Compound & Symmetry & Functional & Bulk modulus B [GPa] \\
\hline
TiWCo4 & F-43m, cubic & EAM (force field) & 194 \\